Computed values

1. chalcopyrite MgGeAs2(100)/cubic BeSe(100) stack: r2SCAN+rVV10 work of separation 0.92 J/m², shortest interatomic distance across the interface 2.16 Å, interface dipole (ID) -1.03 eV
2. Pu2C3-type Y2C3(110)/full-Heusler Co2MnAl(110) stack: r2SCAN+rVV10 work of separation 2.74 J/m², shortest interatomic distance across the interface 2.03 Å, work function of Y2C3 minus that of Co2MnAl -1.71 eV